Calculated properties

At the r2SCAN+U level, Li5MnO6 [P-3] shows a volume of 8.7 Å3/atom.
At the DFT-r2SCAN level, Ti2MoB6 [R-3m] shows a D_calc of 5.55 g cm⁻³, an energy above the convex hull of competing phases of 21 meV atom⁻¹, an atomization energy per atom of 6.67 eV/atom and a D(EF) of 0.27 per eV per atom.